Task: estimate the r²SCAN result for cleavage through a sheet of Pd on Ta sites in the (10-10) plane of TaN (space group P-6m2) (WC-type structure, 2.95 Pd per nm² or 1 per 4 primitive cells of the plane, neutral cell, cut between atomic planes 1.70 Å apart, with N outermost on one side and Ta on the other) (remark: r2SCAN probably overstates the clean faces' magnetism).
Answer: unrelaxed separation energy at an opening displacement of 2.2 Å 4.562 J/m^2 and energy per unit area to pull the two halves far apart without relaxation 4.795 J/m^2